beta′-AgZn in Pm-3m by DFT-PBEsol -> D_calc 9.488 g cm⁻³, avg. NN distance rNN 2.700 Å, a-axis length 3.118 Å, Zn-site bond length averaged over the 8 nearest neighbours 2.700 Å; vs observed: a = 3.156 Å (CsCl type)
cubic perovskite CsCdF3, +2.4% shear, axes [001] and [110] by DFT-PBE -> static k value 10.0
CdZn5Sb4 in #111 by DFT-PBEsol -> average volume per atom 25.3 Å3/atom
NbMn2Al in #225, ferromagnetic order by WC -> calculated band gap Eg 0.00 eV